- aqueous-phase Si-H oxidation of SiF3-H by H2O2 with NH3, nonconcerted oxidation, 3 additional explicit H₂O, 1 M preformed etchant complex: ωB97M-V/SMD//B3LYP-D4 (remark: this method missed its lab check; no saddle was found, so a constrained structure stands in for it) electronic energy of the first transition state relative to the separated reactants (Si-O forms and H transfer) -15.0 kJ/mol
- Ca/Si co-substituted wurtzite GaN with cation-site fractions of 8.33% Ca and 8.33% Si, (0001)-oriented film at 0% biaxial strain, single Ga40Ca4Si4N48 special quasirandom structure, monodomain: DFT-LDA (remark: not checked against measurements) piezoelectric constant e33 0.84 C/m², piezoelectric constant e31 -0.43 C/m², piezoelectric constant e15 -0.36 C/m², piezoelectric constant e31,f of a clamped film -0.69 C/m²
- hexagonal boron nitride, Si substituting for B neighboring a B-on-N antisite, at the measured lattice, charge 0, spin 1/2, about Cs symmetry, nucleus: B with 2 N at 1.45 to 1.46 Å and 1 B at 1.61 Å, 1.61 Å from the atom with the most spin, mean of 2 alike: DD-PBE0 on HSE06 geometries isotropic ¹¹B hyperfine coupling a -21.1 MHz, axial ¹¹B hyperfine coupling b (A∥ = a + 2b) 3.42 MHz, quadrupole coupling eQVzz/h of ¹¹B 4.29 MHz, net spin on the atom (in its Voronoi cell) 0.058 electrons
- β-Si3N4(0001) slab functionalized with F (6.0 nm⁻²) and NH (6.0 nm⁻²), with HF subsequently adsorbed at 1.3 nm⁻², 1.50 nm² surface cell: RPBE//r2SCAN+rVV10 (remark: a rebuilt layer, which a real surface needn't reach) shift of the vacuum level from the unmodified surface (against the potential deep in the slab) -0.22 eV